At the optB88-vdW//rev-vdW-DF2 level, CH3CH(CH3)OH* → CH3CH(CH3)O* + H* on Ru(0001) precovered with 1.3 dmpd nm⁻² (1.59 nm² cell, dmpd: 2,4-dimethylpentadienyl) (remark: the same calculation in rev-vdW-DF2 missed its lab check on clean surfaces' barriers; the clean surface's cell may differ in width) shows a coverage-induced shift of the transition-state energy from its clean-surface value, both relative to the gas phase of -0.01 eV.
According to RPBE//rev-vdW-DF2, the elementary step N2H4* → 2 NH2* on an Ir(111) slab with 1.2 EtCp/nm² precoverage (1.61 nm² cell) (remark: the clean surface's cell may differ in width) has a coverage-induced shift of the transition-state energy from its clean-surface value, both relative to the gas phase of 0.34 eV.
According to RPBE//rev-vdW-DF2, H2* dissociation to 2 H* on the Mo(110) surface covered with 2.3 EtCp per nm² (1.75 nm² cell) (remark: the saddle has no imaginary mode on a rigid slab; the saddle is mainly another motion than the bond's breaking; the clean surface's cell may differ in width) has a coverage-induced shift of the transition-state energy from its clean-surface value, both relative to the gas phase of 0.42 eV.
At the r2SCAN+rVV10//rev-vdW-DF2 level, the reaction Rh(acac)3* → Rh(acac)2* + acac* on Rh(111) precovered with 1.3 acac per nm² (1.57 nm² cell, acac: acetylacetonate) (remark: the same calculation in rev-vdW-DF2 missed its lab check on clean surfaces' barriers; the energy of spin polarization is rev-vdW-DF2's; DFT didn't follow the whole path; the slab's lower magnetic state isn't used; the clean surface's value is doubtful; further bonds break past the saddle) shows a coverage-induced shift of the transition-state energy from its clean-surface value, both relative to the gas phase of 1.89 eV.